Computed values

According to r2SCAN meta-GGA, the (010) surface of orthorhombic La₃InO₆ in No. 36 (terminated by 2 O, with O and In beneath) has an outward shift δz of outer O atoms with respect to mid-slab of -0.68 Å.
According to r2SCAN meta-GGA, the (001) surface of CeMg in P4/mmm (ending in half a plane of Mg over Ce) has an outward shift δz of outer Mg atoms with respect to mid-slab of 0.02 Å.